| formula | space group | system | functional | remark | result |
|---|---|---|---|---|---|
| the gas-phase reaction CH3NCHC(CH2)OH → CH2C(OH)CHN + CH3 | - | - | a collision-limit estimate on PBE0-D3(BJ) with Lindemann falloff | not checked against measurements | log10(k$_{max}$ / s⁻¹) at 300 °C in 100 Pa N$_2$, with k$_{max}$ an upper bound on the rate constant -11.2 |
| one F atom on free-standing pristine monolayer h-BN | - | - | RPBE-D3(0) on r2SCAN+rVV10 geometries | r2SCAN+rVV10 missed the one such barrier measured; bonds of the sheet break open; partly strain, at r2SCAN+rVV10's lattice constant | energy of the penetration transition state with respect to the isolated atom 3.58 eV; energy relative to ½ F2 (at the transition state for passing through) 4.55 eV |
| AlEt3 adsorbed on bare Ge(100), with buckled dimers (p(2×2)) | - | coverage 0.78 per nm², intact | rev-vdW-DF2//r2SCAN+rVV10 | the same calculation in r2SCAN+rVV10 missed its lab check; counts from the monomer, though the vapour can be largely dimers; at best metastable, as a reacted form is lower in r2SCAN+rVV10 | adsorption energy, negative when adsorption is favourable -1.10 eV |
| TiCu4 | Pnma | r2SCAN structure, axes b < a < c | HSE06 + Boltzmann transport with a constant mean free path | not checked against measurements | transverse orbital magnetoresistance ratio averaged over three axes for field times mean free path of 100 T nm 1.7 %; transverse orbital magnetoresistance ratio averaged over three axes for field times mean free path of 1000 T nm 45 %; longitudinal orbital MR ratio [ρ(B) − ρ(0)]/ρ(0) at Bℓ = 100 T nm, three-axis mean 0.93 %; longitudinal orbital MR ratio [ρ(B) − ρ(0)]/ρ(0) at Bℓ = 1000 T nm, three-axis mean 18 % |